Computed values

compound; symmetry; case; theory; result; experiment
CsCoCl3; P6_3/mmc; (0001) biaxial strain, ε = +2.25%; r2SCAN meta-GGA; net moment 0.60 μB/atom; -
GdAgO2; P6_3/mmc; -; DFT (PBEsol); volume 16.8 Å³/atom; -
L12 NbRu3; Pm-3m; +1.2% uniaxial strain along [110]; r2SCAN meta-GGA; calculated band gap 0.00 eV; unstrained NbRu3 (phase not stated): band gap 0 eV (a metal, no gap)
Y2LuZn6Al6; Fmmm; -; DFT (PBEsol); volume 17.7 Å³/atom; -
NbMoC2; P-6m2; -; HSE06 hybrid DFT; elastic Debye temperature 700.2 K; -
Cr2NiAg; P4/mmm; -; PBEsol+DMFT; "largest lasting moment of a d shell in the paramagnet 3.518 μB; largest instantaneous moment of a d shell 3.768 μB"; -
Ti3Cr2C2N3; I4mm; using the Zr3Cr2C2N3 cell parameters; HSE06 hybrid DFT; largest spin moment on one atom 3.011 μB; -
K3AuS2; R32; -; DFT (PBEsol); "density 2.687 g/cm³; mean distance to the nearest neighbour 2.682 Å; lattice constant a 8.524 Å; lattice constant c 11.15 Å; mean distance from the K site to its 2 nearest neighbours 3.072 Å"; -